DFT results

MoS2(bottom)/MoS2(middle)/WS2(top) trilayer in AbA CaC AcA registry, stacking written from the bottom layer up, anion sites capitalized, lattice mismatch fully accommodated by strain by optB86b-vdW (remark: not checked against measurements; this method probably binds layers somewhat too strongly) → interlayer binding energy (per interface) 25.27 meV/Å²
monolayer WSe2 on a polar monolayer of CuBiP2Se6, 2×2 on 1×1 cells, the polar layer strained to fit, the polar layer's dipole away from WSe2, which lies on its side without the Cu by r²SCAN+rVV10 (remark: not checked against measurements) → interlayer binding energy 16.14 meV/Å², interlayer spacing between the facing atomic planes 3.440 Å, electrostatic potential step (vacuum above minus below) -0.277 V, electron transfer from the polar layer to WSe2 0.05 ×10¹² cm⁻²
3-layer stack of MoSi2N4 in AbBcBbA BcCaCcB AbBcBbA stacking, registry given bottom first, anions in caps by rev-vdW-DF2 (remark: not checked against measurements; this method probably binds layers somewhat too strongly) → interlayer binding energy (per interface) 22.91 meV/Å²
bilayer MoSSe along the AbA BcB → AbA CaC sliding path (bottom layer S-Mo-Se, top layer Se-Mo-S, read upward), anion sites in capitals, lowest plane first, at a biaxial strain of +2% by rev-vdW-DF2 (remark: not checked against measurements; sensitive to the choice of valence shells) → interlayer binding energy 22.01 meV/Å², sliding barrier 16.81 meV per unit cell, sliding barrier per area 1.791 meV/Å², peak interlayer shear stress 478 MPa
an antiparallel bilayer of CdI2-type ZnCl2 on HfS2 sliding from AbC AcB to AbC BaC stacking, sites lettered from the bottom, anions in capitals, strained to a common lattice by rev-vdW-DF2 (remark: not checked against measurements; this method probably binds layers somewhat too strongly) → interlayer binding energy (in AbC AcB stacking) 15.35 meV/Å², sliding barrier (out of AbC AcB stacking) 15.06 meV per unit cell, sliding barrier per area (out of AbC AcB stacking) 1.349 meV/Å², sliding barrier (out of AbC BaC stacking) 7.16 meV per unit cell
GaS multilayer (N = 4) with stacking sequence (AbbA)(BccB)(AbbA)(BaaB), registry given bottom first, anions in caps by r²SCAN+rVV10 (remark: not checked against measurements) → interlayer binding energy (per interface) 15.58 meV/Å², electrostatic potential step (vacuum above minus below) 0.5 mV, out-of-plane 2D polarization (positive upward) 0.004 pC/m
4-layer stack of BN in Ab Bc Cb Ba stacking, registry given bottom first, anions in caps by optB86b-vdW (remark: not checked against measurements; this method probably binds layers somewhat too strongly) → interlayer binding energy (per interface) 25.27 meV/Å²
parallel-oriented bilayer of MgCl2 undergoing interlayer sliding from AbC AbC to AbC BcA order, registry given bottom first, anions in caps by DFT (LDA) (remark: not checked against measurements; the LDA lacks long-range dispersion) → interlayer binding energy (in AbC AbC stacking) 6.59 meV/Å²
HfSSe(Se-Hf-S)/SnS2 on sliding AbC AcB → AbC BaC, HfSSe on top and its atoms listed from the bottom, stacking written from the bottom layer up, anion sites capitalized, lattice mismatch fully accommodated by strain by DFT (LDA) (remark: not checked against measurements; the LDA lacks long-range dispersion) → interlayer binding energy (in AbC BaC stacking) 11.89 meV/Å²
anti-aligned bilayer SnS2 under interlayer sliding (initial stacking AbC AcB, final stacking AbC BaC), anion sites in capitals, lowest plane first, at a biaxial strain of +4% by rev-vdW-DF2 (remark: not checked against measurements; this method probably binds layers somewhat too strongly) → interlayer binding energy 17.15 meV/Å², sliding barrier 26.13 meV per unit cell, sliding barrier per area 2.064 meV/Å²
parallel GaSe homobilayer undergoing a sliding-induced stacking transition from AbbA BccB to AbbA CaaC, anion sites in capitals, lowest plane first, at a biaxial strain of +4% by optB86b-vdW (remark: not checked against measurements; sensitive to the choice of valence shells) → interlayer binding energy 18.57 meV/Å², sliding barrier 18.96 meV per unit cell, sliding barrier per area 1.422 meV/Å², peak interlayer shear stress 317 MPa
HfSSe (Se-Hf-S from the bottom) on ZrS2 bilayer sliding from AbC AbC to AbC BcA stacking, stacking written from the bottom layer up, anion sites capitalized, lattice mismatch fully accommodated by strain by optB86b-vdW (remark: not checked against measurements; sensitive to the choice of valence shells) → interlayer binding energy (in AbC AbC stacking) 22.47 meV/Å², sliding barrier (out of AbC AbC stacking) 31.74 meV per unit cell, sliding barrier per area (out of AbC AbC stacking) 2.733 meV/Å², sliding barrier (out of AbC BcA stacking) 2.90 meV per unit cell, peak interlayer shear stress (out of AbC AbC stacking) 504 MPa